{"compound": "porous low-k organosilicate glass (SiCOH) with two methyl groups per three Si atoms (simulated as Si27C18O45H54)", "system": "one H2O molecule, bottleneck of one cell, d(center–nearest atom) = 2.07 Å in the unperturbed host, guest–host d_min = 1.98 Å for H···O", "method": "r²SCAN on r²SCAN+rVV10 geometries", "remark": "the same calculation in r2SCAN+rVV10 missed its lab check on average over such films; the glass is a bond-switching model", "barrier to permeation (highest point of the easiest path through the glass, relative to the free gas) [eV]": -0.21, "barrier to diffusion (highest point of the easiest path through the glass, relative to the lowest site) [eV]": 0.12}
{"compound": "a-SiO2 with a low mass density", "system": "one Xe atom, diffusion bottleneck of a single cell, in an Si10O10 ring, centered 2.04 Å from the closest atom of the guest-free glass, closest contact d(Xe–O) = 2.93 Å", "method": "r²SCAN+rVV10", "remark": "not checked against measurements; the glass is a bond-switching model", "barrier to permeation (highest point of the easiest path through the glass, relative to the free gas) [eV]": 1.60, "barrier to diffusion (highest point of the easiest path through the glass, relative to the lowest site) [eV]": 1.92, "zero-point correction to the barrier to permeation [eV]": 0.01}
{"compound": "Si44N62H26 model of a-SiN:H with 20% hydrogen content", "system": "one N2 molecule", "method": "rev-vdW-DF2 on r²SCAN+rVV10 geometries", "remark": "not checked against measurements; the glass is a bond-switching model; for the intact gas, which may also react with the glass", "barrier to permeation (highest point of the easiest path through the glass, relative to the free gas, median over 5 cells) [eV]": 2.79, "barrier to diffusion (highest point of the easiest path through the glass, relative to the lowest site, median over 5 cells) [eV]": 2.25}
{"compound": "FSG (SiOF) with 7 at.% F (modeled as Si36F8O68)", "system": "one Cl2 molecule, diffusion bottleneck of a single cell, in an Si11O11 ring, centered 2.14 Å from the closest atom of the guest-free glass, closest contact d(Cl–O) = 2.73 Å", "method": "r²SCAN+rVV10", "remark": "not checked against measurements; the glass is a bond-switching model", "barrier to permeation (highest point of the easiest path through the glass, relative to the free gas) [eV]": 1.36, "barrier to diffusion (highest point of the easiest path through the glass, relative to the lowest site) [eV]": 1.89, "zero-point correction to the barrier to permeation [eV]": 0.04}